DFT-PBE predicts that tetragonal RbTlO [#129] has a hole effective mass m_h* harmonically averaged over directions of 1.024 m₀.
DFT (LDA) gives CaF2-type cobalt disilicide a DOS near E_F (about ±0.2 eV) of 0.349 states/eV per atom and an average v_F of 7.448 10⁵ m/s.
DFT-HSE06 predicts that rhombohedral MnSe (manganese selenide) [#166] (at 6 GPa) has a highest spin magnetic moment among all atomic sites of 4.374 μ_B.
DFT-r2SCAN gives HfPtP2Cl2 [P2/m] a formation enthalpy of -0.6 eV atom⁻¹.